First-principles data

* (010) PdSeI2 surface (space group No. 2), 19.0 Å slab: MGGAC ionisation energy 6.1 eV
* VRh6Al (space group No. 123), Au atom occupying a Rh lattice site (Au(Rh)) (site 2 of 2), 1 in every 24 substituted: PBEsol D(E) averaged from about 0.4 eV below to about 0.4 eV above E_F 0.810 states/eV per atom
* (11-20) CoAl surface (space group No. 156), 6.7 Å slab: r2SCAN surface energy γ 1.7 J/m2
* SrO4Cl2, neutral O vacancy in a sheet, 28-atom cell: SCAN (remark: doubtful) E_vac − E_CBM 2.1 eV